DFT results

[DFT-r2SCAN] Al₂Pd [Fm3̄m], W(Pd) center, 1-in-16 replacement: unit cell dimension a = 5.915 Å, average nearest-neighbor distance at the 8-coordinate dopant site = 2.596 Å, change in cell volume per atom = 0.642 %
[DFT-PBEsol] Sc₂Se₃ [R3̄], Scᵢ× center, supercell size: 40 atoms: calculated largest eigenvalue gap in the neighborhood of the Fermi level = 0.618 eV, calculated HOMO-LUMO energy gap ΔEHL = 0.000 eV; vs lab value: undoped Sc2Se3 (Fddd): band gap 2.13 eV
[PET-OMat-S+D3(BJ) (machine-learned potential)] RbKMn2F6 [I-42m] (remark: not the ground state): highest Gamma-point phonon wavenumber of the calculated cell = 490.6 cm⁻¹, ΔE_mix vs. I4/mcm KMnF₃ and I4/mcm RbMnF₃ = 2.322 meV atom⁻¹
[HSE03] Pb2CdSn2S5 [R-3m], (11-20) surface, 4.1 Å film: conduction band minimum below the vacuum level = 3.07 eV
[DFT-HSE06] K2NiF4-type Ca₂O₄Si, S(O) center (next to 2 Si), 1-in-20 replacement: calculated largest eigenvalue gap in the neighborhood of the Fermi level = 5.318 eV, calculated HOMO-LUMO energy gap ΔEHL = 5.318 eV
[r2SCAN+D3(BJ)] Nb₂PtS₁₀Sn₂ [Cm], nanosheet, 2-layer: energy of cleavage = 0.35 J m⁻²
[r2SCAN+SOC] CaSb₂Ti [R3̄m], Nb(Ti) center, 1-in-7 replacement (remark: doubtful: it includes the strain energy of another functional's geometry): ΔE_sub = 1.12 eV
[DFT-r2SCAN] AuCa₃Pd₈ [Cm], V(Ca)× center (next to 3 Au, 1 Ca and 12 Pd), supercell size: 36 atoms: density of states within about 0.4 eV of the Fermi energy = 0.545 states/eV per atom